third transition state in the aqueous cleavage of the Si-Si bond of SiF-Si across the dimer of a nine-atom cage cut from Si(100) and capped with H (a cluster model of silicon) by water, 3 further explicit waters, in pure water, associative path; at this point: 2 H transfers / ωB97M-V/SMD//B3LYP-D4 / intrinsic atomic orbital charge on the central Si 1.13 e / intrinsic atomic orbital charge on the leaving Si -0.23 e
the third transition state in the aqueous cleavage of the Si-Si bond of Si(OH)3-Si(SiH3)(GeH3)2 (a cluster model of SiGe) by OH⁻, 3 further explicit waters, etchant at 1 mol/L, associative path; at this point: H transfer / ωB97M-V/SMD//B3LYP-D4 / intrinsic atomic orbital charge on the central Si 1.89 e / intrinsic atomic orbital charge on the leaving Si -0.22 e
second intermediate in the aqueous cleavage of the Si-Si bond of SiF3-SiF3 (a cluster model of silicon) by HF, 3 further explicit waters, etchant at 1 mol/L, associative path; at this point: with the bond broken and a new group on the center / ωB97M-V/SMD//B3LYP-D4 / intrinsic atomic orbital charge on the central Si 2.17 e / intrinsic atomic orbital charge on the leaving Si 1.13 e
the third transition state in the aqueous cleavage of the Si-Ge bond of SiH3-GeH3 (a cluster model of SiGe) by NH2O⁻, 3 further explicit waters, etchant at 1 mol/L, associative path; at this point: H transfer / ωB97M-V/SMD//B3LYP-D4 / intrinsic atomic orbital charge on the central Si 1.02 e / intrinsic atomic orbital charge on the leaving Ge -0.02 e